Calculated properties

r2SCAN+D4 gives the (105) surface of BiCu2SbSe2S2 (space group Pmn21) a γ_surf of 0.4 J/m^2.
DFT-r2SCAN predicts that C2 Ge1 N4 (101) (space group P-4n2) has a γ_surf of 0.2 J/m^2.
DFT-r2SCAN predicts that Ca5 O8 Y2 (111) (space group C2/m) has a γ_surf of 1.0 J/m^2.
DFT-r2SCAN gives Nb1 Pt1 (112) (space group Pmmn) a γ_surf of 2.4 J/m^2.
DFT-r2SCAN predicts that Ca1 N2 Si1 (110) (space group I-42d) has a γ_surf of 1.6 J/m^2.
DFT-r2SCAN predicts that O1 Sb3 Y4 (111) (space group P4/nmm) has a γ_surf of 0.8 J/m^2.
DFT-r2SCAN gives chalcopyrite MgSiAs2 (116) a γ_surf of 0.9 J/m^2.
DFT-r2SCAN gives Cu1 Hg1 Li3 S8 Si1 Sn1 Zn1 (011) (space group P2) a γ_surf of 0.5 J/m^2.
DFT-r2SCAN gives Be1 Ga2 O7 Sm2 (111) (space group P-42_1m) (remark: may be polar) a γ_surf of 1.4 J/m^2.
DFT-r2SCAN predicts that Ga12 Gd4 Pd1 (100) (space group Im-3m) has a γ_surf of 1.2 J/m^2.
r2SCAN+rVV10 predicts that Ca1 Pb2 S3 (11-1) (space group C2/m) has a γ_surf of 0.6 J/m^2.
DFT-r2SCAN predicts that Al1 Co1 O3 (0001) (space group R3c) (spin-paired calculation) (remark: may be polar) has a γ_surf of 2.1 J/m^2.
r2SCAN+rVV10 gives the (001) surface of SrCaI4 (space group P212121) a γ_surf of 0.3 J/m^2.
DFT-r2SCAN gives the (100) surface of NbV2O6 (space group P42/mnm) a γ_surf of 1.0 J/m^2.
r2SCAN+rVV10 predicts that F8 S1 (21-31) (space group R-3) has a γ_surf of 0.1 J/m^2.
DFT-r2SCAN predicts that A-site-ordered perovskite YCu3V4O12 (110) has a γ_surf of 1.2 J/m^2.
r2SCAN+rVV10 predicts that the (001) surface of Mg2Rh (space group I4/mmm) has a γ_surf of 0.7 J/m^2.
DFT-r2SCAN gives the (130) surface of Sc2ZrO4 (space group Cmcm) a γ_surf of 1.2 J/m^2.
DFT-r2SCAN predicts that P4 Ta2 Ti1 W1 (112) (space group Pmm2) has a γ_surf of 2.1 J/m^2.
r2SCAN+rVV10 gives O11 Pb9 Ti1 (001) (space group P4) a γ_surf of 0.2 J/m^2.
r2SCAN+rVV10 predicts that the (110) surface of Cs2NH2 (space group C2) has a γ_surf of 0.1 J/m^2.
DFT-r2SCAN gives Mn1 N32 Nb1 Sr24 W6 (011) (space group Cm) (spin-paired calculation) a γ_surf of 0.7 J/m^2.
DFT-r2SCAN gives Ni1 Pb15 S32 (112) (space group I4) (spin-paired calculation) (remark: may be polar) a γ_surf of 0.3 J/m^2.
DFT-r2SCAN predicts that Li4 O6 Te1 Zn1 (001) (space group C2) has a γ_surf of 0.9 J/m^2.
DFT-r2SCAN predicts that Al3 Co1 (0001) (space group P6_3/mmc) (spin-paired calculation) has a γ_surf of 1.7 J/m^2.
DFT-r2SCAN predicts that the (1-12) surface of Ca17AuMo5ReO36 (space group P1) has a γ_surf of 1.0 J/m^2.
DFT-r2SCAN predicts that Cu5 In1 Se8 Si2 (110) (space group P1) (remark: may be polar) has a γ_surf of 0.4 J/m^2.
DFT-r2SCAN gives Ag1 Cd1 Cu1 Se4 Si1 (001) (space group I-4) (remark: may be polar) a γ_surf of 0.5 J/m^2.
DFT-r2SCAN gives Al1 Ca1 Mg1 N4 P1 (10-10) (space group P3_1) a γ_surf of 2.1 J/m^2.
DFT-PBEsol gives Hf1 In1 Ir2 (211) (space group Fm-3m) a γ_surf of 1.8 J/m^2.
DFT (LDA) gives La6 Rh5 (11-21) (space group P-31m) a γ_surf of 1.1 J/m^2.
DFT-PBEsol gives B4 Ge1 Hf3 (0001) (space group P-6m2) a γ_surf of 2.5 J/m^2.